Computed values

1. ZnSe [F-43m], on the lattice of ZnS: GW (G0W0@PBE) computed smallest direct gap 2.848 eV [experimental value: unstrained ZnSe (wurtzite, P63mc): band gap = 2.83 eV]
2. Ge₃Si₃N₈ [Cc, no. 9]: PBE computed smallest direct gap 3.146 eV
3. Y₄AsO₄Cl [P2/m, no. 10]: PBE0@PBE computed smallest direct gap 2.669 eV
4. In₆TeS₅, 2D sheet, +0.75% uniaxial strain along the shortest lattice vector: PBEsol computed smallest direct gap 1.908 eV